DFT results

r2SCAN+rVV10 gives an unsupported 8-cation-layer (011) slab cleaved from ferroelectric o-Hf0.5Zr0.5O2 (Pca21) (polar c axis, alternating Hf/Zr planes, 3 × (O → NH) per 37 Å² surface cell on each side) (remark: not checked against measurements; it may have no barrier to the lower form; only metastable) a d_7,8 (cation layers numbered from the P+ surface) of 1.577 Å.
r2SCAN+rVV10 gives an unsupported 8-cation-layer (101) slab cleaved from ferroelectric o-ZrO2 (Pca21) (polar axis c, each side gains 1 HCl for every 37 Å² cell, face names follow the film's polarization when cut) (remark: not checked against measurements; the film left that phase as it relaxed, and what it became depends on the search) a d_7,8 (cation layers numbered from the P+ surface) of 1.550 Å.
r2SCAN+rVV10 gives an unsupported 8-cation-layer (101) slab cleaved from ferroelectric o-HfO2 (Pca21) (clean slab at +3% equibiaxial strain, polar axis along [001]) (remark: not checked against measurements; it may have no barrier to the lower form; only metastable) a d_7,8 (cation layers numbered from the P+ surface) of 1.631 Å.